Computed values

When PH3 adsorbed on SiO2 (amorphous, dried, strained exposed Si, 1.4 free OH/nm²) (slab cell with a surface area of 1.45 nm²) is calculated with r²SCAN+rVV10 (remark: one patch of a glass that a learned potential made; the slab has a lower form), the dipole moment change per cell upon adsorption (positive end outward = positive) is 0.73 e Å, the ZPE correction to E_ads is 0.09 eV and the entropy change on adsorption (harmonic approximation, 250 °C, 1 bar) is -138 J/(mol K).
We ran rev-vdW-DF2 on CH2NH2(ads) → CHNH2(ads) + H(ads) on IrAl(110) with mixed Al/Ir termination (remark: not checked against measurements) and found that its ΔE_rxn (species adsorbed separately) is -0.29 eV.
We ran HSE06+rVV10 on r²SCAN+rVV10 geometries on lone tin adatom on suspended monolayer 1H-WS2 with a tungsten monovacancy (remark: the same calculation in r2SCAN+rVV10 missed its lab check) and found that its maximum binding energy over all sites, relative to the free atom (positive = bound) is 5.79 eV, its penetration transition-state energy vs. free atom is -3.40 eV, its most favorable site energy, adatom on the perfect sheet as reference is -4.80 eV and its transition-state energy for passing through the sheet, relative to an adatom on the pristine sheet is -2.41 eV.
We ran rev-vdW-DF2 on solid Y(diglyme)(hfac)3 (molecular crystal, space group Pna21, 4 formula units per primitive cell, hypothetical packing copied from the Tb analogue) and found that its mean Y–O bond distance is 2.411 angstrom, its intermolecular d_min(F···F) is 2.71 angstrom, its shortest intermolecular F···H distance is 2.49 angstrom and its intermolecular d_min(C···C) is 3.43 angstrom.
When the reaction PhPO3H2 → C6H6O3P* + H* (by C-H scission; PhPO3H2 = phenylphosphonic acid) on bare W(110) (1.13 nm² cell) is calculated with r²SCAN+rVV10, the Bader partial charge on the reacting C atom in the transition-state structure is -0.46 e and the Bader partial charge on the reacting H atom in the transition-state structure is -0.14 e.
We ran rev-vdW-DF2 on AlCl3/(2×1)-O/Mo(110) with half a monolayer of threefold-site O (0.89 intact molecules per nm²) (remark: not checked against measurements; at best metastable, as a reacted form is lower in r2SCAN+rVV10) and found that its energy of adsorption from half an isolated Al2Cl6 molecule is -1.31 eV.
We ran DFT (PBEsol) on O on N's site in a stack of amorphous HfO2 between TiN(001) electrodes with 5.2 more O per nm² (4.3 Å inside the electrode from interface 1, at a site bonded to 6 Ti, 8.6×10¹³ per cm²) (remark: one site in one model; not checked against measurements) and found that its defect formation energy, EF set by the metal electrode, μ from the total energies of the O2 and N2 molecules is -1.49 eV.
When the reaction MnH(CO)4(g) + e⁻ → Mn(CO)4(g) + H⁻(g) is calculated with ωB97M-V//ωB97X-D3(BJ) (remark: not checked against measurements; a ground state's spin is unsure), the thermodynamic energy threshold E_thr at 0 K is 2.13 eV.
We ran r²SCAN-D4//ωB97X-D3(BJ) on the reaction TiHCl(g) + e⁻ → TiH(g) + Cl⁻(g) (remark: not checked against measurements) and found that its thermodynamic energy threshold E_thr at 0 K is 1.28 eV.
We ran ωB97M-V/SMD//B3LYP-D4 with 12 explicit outer waters and a learned potential's vibrations on the aqueous conversion of [Cu(C5H7O2)(OH)(H2O)3] (octahedral, doublet, ligand bound by 2 carbonyl O) to [Cu(C5H7O2)(OH)(H2O)] (square planar, doublet, ligand bound by 2 carbonyl O) (balanced by liquid water; ligand, in any protonation state: acetylacetonate) (remark: not checked against measurements; unsure by about 10 kJ/mol) and found that its change in standard Gibbs free energy at 25 °C is 7.0 kJ/mol.
When an isolated pair of neutral O and Pt atoms (lowest electronic state found, relative to the separate atoms) is calculated with scalar-relativistic LDA (remark: not checked against measurements), the interaction energy at a separation of 0.5 Å is 932.2 eV, the interaction energy at a separation of 0.6 Å is 503.3 eV and the interaction energy at a separation of 0.7 Å is 276.9 eV.
When an O atom (bonded to 1 In, 1 Ga and 1 Zn; to 1 In, 1 Ga and 2 Zn without the defect; 3.48 Å from the defect) at interstitial H (charge +1; as a hydroxyl; nearest metals Ga at 2.5 Å, In at 2.7 Å, In at 2.7 Å, In at 2.8 Å and Zn at 3.1 Å) in amorphous InGaZnO4 of low density (5.53 g/cm³) is calculated with HSE06 on r²SCAN geometries (remark: such values missed their lab check; a learned potential made the glass; the sign means little, as η is near 1), the ¹⁷O QCC (C_Q) is 3.76 MHz.